Sr₂SnZrO₆ (I4/m, #87) by MACE-MPA-0 (machine-learned potential) (remark: without LO-TO splitting) => highest optical phonon frequency at Γ 727 cm⁻¹
MgGeN₂ (R3m, #160), biaxial ε∥ = -1.6%, (0001) plane by DFT (PBEsol) => cell volume per atom 11.7 Å3/atom
Re₃Fe₃Pt₂ (Amm2, #38), -4.5% [001] uniaxial strain by DFT (PBEsol) => maximum first-shell bond length around platinum 2.753 Å, ⟨ε⊥⟩ 1.415 %
La₂BiAlO₆ (I4/m, #87) by WC (remark: doubtful: it includes the strain energy of another functional's geometry) => formation energy -2.68 eV atom⁻¹
VMnN (I4₁md, #109), +4.5% [100] uniaxial strain by DFT (PBE) (remark: doubtful) => lattice constant c 7.601 Å, volumetric mass density 6.391 g/cc, ⟨dNN⟩ 1.927 Å, shortest bond length from Mn to its first coordination sphere 1.948 Å, maximum first-shell bond length around manganese 2.081 Å, ⟨ε⊥⟩ -1.428 %
Rb₆AuCuO₂ (P-6m2, #187), biaxial ε∥ = +1.2%, (0001) plane by DFT (PBEsol) => strain energy 0.441 meV/atom, average in-plane stress (tensile positive) 0.231 GPa
Ba₃ZrHf₂O₉ (P4/mmm, #123) by PBE+rVV10L => cell volume per atom 14.8 Å3/atom
rock-salt CsBr (Fm-3m, #225) by DFT (PBEsol) => cell volume per atom 46.6 Å3/atom